Calculated properties

DFT-r2SCAN run on O6Rb7Rh (Ibam, no. 72) finished: magnetic moment = 0.0 μB/atom
DFT-r2SCAN run on Ce3NbO4S3 (Pbam, no. 55) finished: magnetic moment = 0.3 μB/atom
DFT-r2SCAN run on Ag2F9MgRb3 (P-3m1, no. 164) finished: magnetic moment = 0.0 μB/atom
DFT-r2SCAN run on Al3C3Mn4Mo2 (C2/c, no. 15) finished: magnetic moment = 0.0 μB/atom
DFT-r2SCAN run on ordered Ba0.5Sr1.5PdO2F2 (P4mm, no. 99) finished: magnetic moment = 0.0 μB/atom
DFT-r2SCAN run on Cu2V2O7 (C2/m) finished: magnetic moment = 0.0 μB/atom
DFT-r2SCAN run on MnMo3Zr2 (R-3m, no. 166) finished: magnetic moment = 0.0 μB/atom
DFT-r2SCAN run on Eu5Si3 (I4/mcm) finished: magnetic moment = 4.4 μB/atom
r²SCAN+U run on BaFeKO3 (Cmce, no. 64) finished: magnetic moment = 0.0 μB/atom
r²SCAN+U run on AgBr5CeCs (C2/c, no. 15) finished: magnetic moment = 0.0 μB/atom
r²SCAN+rVV10 run on Cl4F2In2Nb (C2/m, no. 12) finished: magnetic moment = 0.0 μB/atom
r²SCAN+rVV10 run on InOSr3 (Pm-3m, no. 221) finished: magnetic moment = 0.0 μB/atom
r²SCAN+U run on ordered Sr1.5Ca0.5CuO3 (Cm, no. 8) finished: magnetic moment = 0.0 μB/atom
r²SCAN+U run on Zn2Co3O8 (P-1) finished: magnetic moment = 0.0 μB/atom
DFT-r2SCAN run on KZn3(CO3)4 (R32) finished: magnetic moment = 0.1 μB/atom
r²SCAN+U run on ClCuLaO7Ta2 (P4/mmm, no. 123) finished: magnetic moment = 0.0 μB/atom
DFT-r2SCAN run on Co6Ti5Zr (Cmmm, no. 65) finished: magnetic moment = 0.5 μB/atom
r²SCAN+U+rVV10 run on CH7ClCuN2O6 (Pnma, no. 62) finished: magnetic moment = 0.0 μB/atom
DFT-r2SCAN run on Gd2ThP3 (Immm) finished: magnetic moment = 0.0 μB/atom
r²SCAN+U run on Ca2MnO6Sb (P-1, no. 2) finished: magnetic moment = 0.0 μB/atom
DFT-r2SCAN run on CeCuPbS4 (P21/m, no. 11) finished: magnetic moment = 0.0 μB/atom
r²SCAN+rVV10 run on AgTe4V2 (I41/amd, no. 141) finished: magnetic moment = 0.5 μB/atom
DFT-r2SCAN run on Mn4Co8Ge3Si (R-3m) finished: magnetic moment = 1.3 μB/atom
DFT-r2SCAN run on AuCeSn (P63/mmc, no. 194) finished: magnetic moment = 0.0 μB/atom